Computed values

C16H6S6 (C2/c) by r2SCAN+D3(BJ) → shortest distance from H to its first shell of neighbours 1.078 Å, longest distance from H to its first shell of neighbours 1.081 Å
C8H4N2 (P21/c) by HSE06+D3 → shortest distance from H to its first shell of neighbours 1.080 Å, longest distance from H to its first shell of neighbours 1.082 Å
C7H4Cl2O (P21) by HSE06+D3 → shortest distance from H to its first shell of neighbours 1.081 Å, longest distance from H to its first shell of neighbours 1.105 Å
C4H8N2OS (P21/c) by r2SCAN+D3(BJ) → shortest distance from H to its first shell of neighbours 1.013 Å, longest distance from H to its first shell of neighbours 1.096 Å